First-principles data

At the LAK on r2SCAN geometries level, an O atom (bonded to 3 Ga; 2.98 Å from the defect) at an O vacancy (charge 0; the missing O was bonded to 1 In and 2 Ga; nearest metals Ga at 1.5 Å, Ga at 1.7 Å, In at 2.4 Å, In at 3.2 Å and Ga at 3.6 Å) in InGaZnO4 (amorphous, quench rate = 3 K/ps) (remark: such values missed their lab check; a learned potential made the glass) shows a ¹⁷O C_Q of 5.76 MHz.